Simulation summary

According to r2SCAN, an O vacancy with added H near the HfO2/Si(001) interface (0.3 Å into the amorphous HfO2 from interface 1, the upper (001) face of Si against HfO2) (remark: one site in one model; the defect moves or rebonds away from this site; a nearby site is lower; the passivant doesn't stay bonded at the defect; its depth differs with its charge; not checked against measurements) has a binding energy (positive if bound) relative to interstitial H 6.9 Å into the amorphous HfO2 (Fermi level at the CBM of Si) of 0.41 eV.